Simulation summary

LaRuGeN (space group No. 129); HSE06; lowest q = 0 optical phonon frequency ν$_{opt}$ (minus sign if imaginary) 60.19 1/cm
YTi$_2$ (space group No. 166); optPBE-vdW; ΔE$_f$ 0.25 eV atom⁻¹
Mg$_6$CdO$_7$ (space group No. 166); PBEsol (remark: doubtful: two programs disagree under PBEsol); hole effective mass m$_h$* harmonically averaged over directions 1.114 m_e
In$_2$B$_3$P$_5$ (space group No. 44); LDA; electronic density of states near the Fermi level (within about 0.2 eV) 0.082 states/eV per atom
Sr$_2$RuHgO$_6$ (space group No. 12); r2SCAN; magnetic moment 0.20 μB per atom
CrCu$_3$Se$_4$ (space group No. 215); HISS; magnetic moment 0.12 μB per atom
ScRhGe (space group P-62m); HSE06; electronic density of states near the Fermi level (within about 0.2 eV) 0.254 states/eV per atom
Mg$_5$Zn (space group No. 155); MS0; electronic density of states near the Fermi level (within about 0.2 eV) 0.293 states/eV per atom
ordered W$_{0.5}$Mo$_{0.5}$O$_3$ (space group No. 160); mBEEF (remark: doubtful); hole effective mass m$_h$* harmonically averaged over directions 1.751 m_e
LaLuS2 (space group R-3m); SevenNet-l3i5 (machine-learned potential); elastic modulus C$_{44}$ 65.92 GPa; Poisson's ratio (Voigt–Reuss–Hill average) 0.329; aggregate compressional wave velocity V$_P$ 4.650 km s⁻¹; aggregate shear-wave velocity V$_S$ 2.347 km s⁻¹; elastic Debye temperature θ$_D$ 278.5 K
β-tellurium trioxide, (11-20) in-plane biaxial strain of -1.5%; r2SCAN; static dielectric constant κ 12.4
MgIn$_2$SnO$_6$ (space group No. 146), uniaxial [1-100] strain of -0.5%; PBEsol; atomic volume 12.0 Å^3/atom